DFT results

Compound, Symmetry, Case, Functional, Result
Ir3Ge, Fm-3m, -, DFT-PBEsol, crystal density 18.53 g/cc; nearest-neighbor distance averaged over all atoms 2.663 Å; lattice parameter a 6.151 Å; average of the 8 shortest interatomic distances from the Ir site 2.663 Å
Pd₃V, Fmmm, -1% isotropic strain within the (001) plane, PET-OMat-S (machine-learned potential), strain energy 2.286 meV per atom; avg. in-plane stress (+ = tension) -2.551 GPa
CuSnSb2, I-42d, at 3 GPa, WC, mean atomic volume 28.2 Å^3/atom
La₂Sn₃Zn₅, P4̄m2, at the lattice parameters of La₂Zn₅Ga₃, DFT-r2SCAN, "near-Fermi-level density of states (DOS, window half-width ≈ 0.2 eV) 0.276 states/eV per atom"